At the r²SCAN+rVV10//rev-vdW-DF2 level, the reaction Ti(CH3CH(CH3)O)4(NH)* → Ti(CH3CH(CH3)O)4* + NH* on N/Ti-terminated TiN(100) (remark: this method puts whole depositions too far uphill) shows a reaction energy with each species adsorbed separately of 0.67 eV.
According to PBE0-D3(BJ), the gas-phase reaction Zr(CH3O)(MeCp)2(CH3) → Zr(CH3O)(MeCp)2 + CH3 (remark: not checked against measurements) has a ΔH_rxn at 298 K of 238.5 kJ mol⁻¹ and a ΔrS(298 K, 1 bar) of 178 J/(mol K).